DFT results

Task: estimate the r²SCAN+rVV10 with HSE06 band edges result for interstitial Ni in h-BN (remark: a lower state may be missing; less sure for a partly filled d or f shell; the host's gap may be too narrow).
Answer: transition level above valence band (+1/0) 2.44 eV and transition level below conduction band (+1/0) 3.07 eV

Task: estimate the r²SCAN+rVV10 result for the band of the symmetric C-H stretch of CH3 bonded to three Ru (one mode per cell) at the reacting site before the step Me* + H* → CH4 (earlier: CH4 dissociates at a bond to H) on pristine Ru(0001) slab (1.0 nm² cell) (remark: not checked against measurements).
Answer: infrared intensity (per cell, field normal to the surface) 0.0 km/mol

Task: estimate the r²SCAN-D4//PBE0-D3(BJ) result for the gas-phase reaction CH2CHCCH → CHCCCH + H2 (remark: not checked against measurements).
Answer: reaction enthalpy at 298 K 174.7 kJ/mol

Task: estimate the RPBE result for Mo ad-cluster of 5 atoms on Ag(111) (lowest form found, unreacted with the surface) (remark: the same calculation in r2SCAN+rVV10 missed its lab check; rests on an intact structure that is metastable against reacting with the surface).
Answer: binding energy per atom against isolated adatoms (positive if bound) 2.01 eV, energy to detach one atom as an isolated adatom 2.53 eV, energy per atom relative to the bulk metal 2.21 eV, binding energy per atom against free atoms (positive if bound) 3.45 eV and energy to split into adsorbed clusters of 3 and 2 atoms 2.08 eV

Task: estimate the HSE06 on r²SCAN geometries result for a Ga atom (neighbours O at 1.89, 1.95, 2.04 and 2.04 Å; H at 1.58 Å; nearest metal Ga at 2.89 Å; 1.58 Å from the defect) at interstitial H (charge -1; as H on metal; nearest metals Ga at 1.6 Å, In at 2.7 Å, Zn at 2.8 Å, In at 3.1 Å and Ga at 3.5 Å) in non-crystalline In–Ga–Zn oxide with [In]:[Ga]:[Zn] = 2:2:1 (remark: such values missed their lab check; a learned potential made the glass; usually not the lowest form at this charge; includes a lasting rearrangement of the glass).
Answer: quadrupole coupling C_Q of ⁷¹Ga -29.9 MHz and field-gradient asymmetry η 0.14

Q: What does r²SCAN+rVV10 give for a 3-atom Cu cluster on the bare AlN(10-10) surface (lowest heaped or upright form) (remark: the heaped form may be barely stable, or a saddle)?
A: The shortest Cu-Cu distance within the cluster is 2.29 Å, the shortest distance to a surface N atom is 1.88 Å, the net Bader charge on the cluster is 0.11 e, the net Hirshfeld spin moment on the cluster is 0.3 μB and the adhesion energy against the free cluster frozen in this shape (positive if bound) is 4.16 eV.

Task: estimate the RPBE//rev-vdW-DF2 result for the NH3* + I* → NH2* + HI* step on the (100) surface of TiN with mixed N/Ti termination (remark: not checked against measurements).
Answer: reaction energy (each species adsorbed separately) 1.97 eV

Q: What does r²SCAN+rVV10 give for the reaction Si-O + HF → Si-F + H-O of one molecule with one Si-O bond in amorphous carbon-doped silicon oxide (SiCOH) with a methyl/Si molar ratio of one third (represented by Si30C10O55H30) (at one 1.61 Å bond picked as typical, with the attacked Si bonded to 4 O, and the leaving O to 2 Si at an angle of 132° to the bond, with the molecule beside it, before it reacts) (remark: the glass is a bond-switching model)?
A: The Bader charge of the attacked Si is 3.27 e, the Bader charge of the leaving O is -1.63 e, the Bader charge of the molecule's F is -0.79 e and the Bader charge of the transferred H is 0.75 e.